Computed values

When the band of the symmetric N-H stretch of weakly hydrogen-bonded NH2 bonded to Si (the higher in wavenumber of 2 such; 3 modes per cell) at the reacting site before the step N-H* + HfCl4 → N-HfCl3* + HCl on α-cristobalite SiO2(101) with a surface NH2 density of 4.9 nm⁻² (A_cell = 1.6 nm²) is calculated with r2SCAN+rVV10 (remark: not checked against measurements; one of several forms of this termination), the integrated IR absorption intensity per cell, polarised along the surface normal is 1.3 km/mol.

We ran PBEsol on the band of the bend of SiH bonded to three Si (10 modes per cell) at the reacting site before the step Si-H* + MoO2Cl2 → Si-MoO2Cl* + HCl on H–Si(110) (one Si–H bond per surface Si) (A_cell = 1.3 nm²) (remark: not checked against measurements) and found that its integrated IR absorption intensity per cell, polarised along the surface normal is 4.4 km/mol.